Calculated properties

RbNaTiO3 in C2/c, (010) surface, ending in Rb over O
functional: r2SCAN
outer atoms move out from slab middle (Rb): -0.15 Å